Q: What does r2SCAN meta-GGA give for ordered Hf₀.₅Ti₀.₅N(001) in I4₁/amd?
A: The adsorption energy of H by the try's functional is -0.48 eV.

Q: What does r2SCAN meta-GGA give for UCoSb₂(001) in P4/nmm?
A: The adsorption energy of H by the try's functional is -0.08 eV.